According to r²SCAN, an O vacancy with one H inside, in amorphous InSbO (cation ratio In:Sb = 5:1) (charge -1, with H bonded to In at 1.76 Å, and 2.47 Å from the nearest O) (remark: a learned potential made the glass; this method's wavenumbers just missed their lab check) has a highest harmonic vibrational frequency of H of 1618 cm⁻¹ and a net atomic charge of H from Bader analysis of -0.41 e.

According to r²SCAN, hydrogen-occupied oxygen vacancy (one H) in a-In-Sn-Zn-O, metal atomic ratio In:Sn:Zn = 1:1:1 (charge -1, with H bonded to Sn at 1.79 Å, In at 2.18 Å, and 2.46 Å from the nearest O) (remark: a learned potential made the glass; this method's wavenumbers just missed their lab check) has a highest harmonic vibrational frequency of H of 1542 cm⁻¹ and a net atomic charge of H from Bader analysis of -0.46 e.